Computed values

ωB97M-V//r2SCAN+rVV10 run on NF3 adsorbed on Si-CH3-terminated a-SiO2 (4.1 Si-CH3 nm⁻²), coverage 0.69 per nm², reacted: split into CH3NF2 (with CH3 from the surface, unbound) and F (on Si), 1 F-N bond opened (remark: not checked against measurements; one small patch, and a learned potential made the glass; other products may be lower) finished: ΔE_ads, reactive, from the gas phase (exothermic < 0) = -3.54 eV